formula  symmetry  system  method  remark  result
bare Ru(0001) surface  -  surface Ru atom (bonded to 9 Ru, and to Si of the adsorbate; 0.1 Å above the adsorbate-free surface's top heavy atom; one of 2 alike) beside the adsorbed product of the step SiMe3* → SiMe2* + Me* (earlier: SiMe3(NMe2) dissociates at its bond to NMe2), coverage 0.99 per nm²  PBEsol ΔSCF on r²SCAN+rVV10 geometries  its lab check passed, but had no case like this; the product may have lower forms  Ru 3d5/2 binding energy (referenced to the Fermi level, calibrated to one measured line) 279.56 eV; Ru 3d5/2 binding energy shift relative to the substrate peak -0.43 eV
Sn(NMe2)4 adsorbed on bare W(110)  -  coverage 0.88 per nm², intact  r²SCAN+rVV10  at best metastable, as a reacted form is lower in r2SCAN+rVV10  minimum Sn-W distance between adsorbate Sn and surface W 2.94 Å; minimum N-W distance between adsorbate N and surface W 2.23 Å; minimum H-W distance between adsorbate H and surface W 2.14 Å; largest Δr(Sn–N) upon adsorption 0.242 Å; largest Δr(C–H) upon adsorption 0.037 Å; largest Δr(C–N) upon adsorption -0.010 Å
wurtzite GaN  -  Ag substitutional on Ga (Ag_Ga), charge -2, no free-carrier scattering, 1e20 defects/cm³  PBEsol (partly with r²SCAN force constants) + T-matrix and Boltzmann transport  the same calculation in r2SCAN missed its lab check on dopants that give free carriers; the defect's scattering is probably a little low  mode-averaged phonon-defect scattering rate at ν = 1 THz 0.20 ns⁻¹; mode-averaged phonon-defect scattering rate at ν = 1.5 THz 2.3 ns⁻¹; mode-averaged phonon-defect scattering rate at ν = 2 THz 190 ns⁻¹; mode-averaged phonon-defect scattering rate at ν = 3 THz 36 ns⁻¹; mode-averaged phonon-defect scattering rate at ν = 4 THz 75 ns⁻¹; mode-averaged phonon-defect scattering rate at ν = 6 THz 77 ns⁻¹
gas-phase reaction SbH2(NCO) → SbH + HNCO  -  -  transition-state theory on CCSD(T)//PBE0-D3(BJ)  not checked against measurements; the products need a change of spin  log10 of the high-pressure-limit unimolecular rate constant k∞ in s⁻¹ at 200 °C -9.1; log10 of the high-pressure-limit unimolecular rate constant k∞ in s⁻¹ at 300 °C -5.1; log10 of the high-pressure-limit unimolecular rate constant k∞ in s⁻¹ at 400 °C -2.3
bare Ir(111)  -  F atom (in F3S; bonded to S; one of 3 alike) of reacted SF6 (split into F3S (on Ir) and 3 × F (on Ir)), coverage 0.98 per nm²  PBEsol ΔSCF on r²SCAN+rVV10 geometries  not checked against measurements; other products may be lower  F 1s core-electron binding energy shift (ΔCEBE) relative to F bound to S in an isolated SF6 molecule once the adsorbate-free substrate's work function is added -2.67 eV
C  Fd-3m  under a constant hydrostatic tension of 2 GPa, in tension along [111], other stresses relaxed, stress and strain counted from the hydrostatic state  DFT-r2SCAN  -  lateral strain ε_lat parallel to [1-10] at 13.8% axial extension -0.5 %; lateral strain ε_lat parallel to [1-10] at 15% axial extension -0.8 %
a-InGaZnO (In:Ga:Zn = 4:1:1)  -  Ga atom (bonded to 4 O; 3.62 Å from the defect) at interstitial H (charge +1; as a hydroxyl; nearest metals In at 2.3 Å, In at 2.6 Å, Zn at 2.6 Å, In at 2.6 Å and In at 2.8 Å)  DFT-r2SCAN  such values missed their lab check; a learned potential made the glass  gallium-71 quadrupolar coupling C_Q 12.3 MHz; electric field gradient asymmetry parameter 0.38
bare Cu(111) surface  -  C atom (bonded to O and W, and to Cu of the surface; one of 2 alike) of intact adsorbed W(CO)6, coverage 1.14 per nm²  PBEsol ΔSCF on r²SCAN+rVV10 geometries  its lab check passed, but had no case like this; at best metastable, as a reacted form is lower  C 1s binding energy (referenced to the Fermi level, calibrated to one measured line) 286.04 eV